Computed values

[r2SCAN meta-GGA] La2Ir2Ga3 in C2/m: D(E_F) with spin-orbit interaction = 0.54 per eV per atom
[r2SCAN meta-GGA] LaPd3Sn2 in C2/m: D(E_F) with spin-orbit interaction = 0.49 per eV per atom
[r2SCAN meta-GGA] Pd2BiSb in Pbcm: D(E_F) with spin-orbit interaction = 0.41 per eV per atom
[r2SCAN meta-GGA] Ta2VSi6 in C222: D(E_F) with spin-orbit interaction = 0.38 per eV per atom, cohesive energy per atom with spin-orbit coupling (SOC) = 5.72 eV/atom